## monoclinic FeAsO4 [P21/c]
r²SCAN+U results
rms displacement at 298 K (O, a): 0.104 Å
rms displacement at 298 K (O, b): 0.095 Å
rms displacement at 298 K (O, c): 0.108 Å

## Gd(SO4)(OH) [P21/c]
DFT-r2SCAN results
isochoric specific heat at 298 K: 0.461 J/(g K)

## PtNd2BaO5 [P4/mbm, #127], at T = 600 K
DFT-r2SCAN results
lattice thermal conductivity within one 100 nm grain (a): 1.5 W/(m K)
lattice thermal conductivity within one 100 nm grain (b): 1.5 W/(m K)
lattice thermal conductivity within one 100 nm grain (c): 1.8 W/(m K)

## BaSi6ON8 [Imm2], at 600 K
DFT-r2SCAN results
lattice thermal conductivity within one 100 nm grain (a): 5.7 W/(m K)
lattice thermal conductivity within one 100 nm grain (b): 5.2 W/(m K)
lattice thermal conductivity within one 100 nm grain (c): 7.6 W/(m K)

## Ba3TiMo2O9 [C2]
r²SCAN+U and PBEsol+U results
remark: signs depend on the cell's orientation
piezoelectric strain coefficient (d14): 3.5 pC/N
piezoelectric strain coefficient (d16): -4.1 pC/N
piezoelectric strain coefficient (d21): -0.6 pC/N
piezoelectric strain coefficient (d22): -3.2 pC/N
piezoelectric strain coefficient (d23): -0.7 pC/N
piezoelectric strain coefficient (d25): 2.8 pC/N

## C12H6N2O4Pb [Pmn21, #31]
DFT-r2SCAN results
powder d: 2.14 pm/V
largest d with pump and harmonic polarised alike: 3.92 pm/V
Miller ratio: 0.108 pm/V

## ZnRh5Sc2B2 [P4/mbm, #127]
DFT-r2SCAN results
plasma energy: 3.2 eV
root mean square Fermi speed: 0.34 ×10⁶ m/s
coupling weighted logarithmic mean phonon energy: 20 meV
coupling weighted root mean square phonon energy: 29 meV
lambda times mean square phonon energy: 280 meV²
phonon energy below which half of lambda lies: 17 meV

## RuInCa2O6 [P21/c, #14]
DFT-r2SCAN results
rms displacement at 298 K (Ca, a): 0.083 Å
rms displacement at 298 K (Ca, b): 0.078 Å
rms displacement at 298 K (Ca, c): 0.087 Å
rms displacement at 298 K (In, a): 0.064 Å
rms displacement at 298 K (In, b): 0.061 Å
rms displacement at 298 K (In, c): 0.065 Å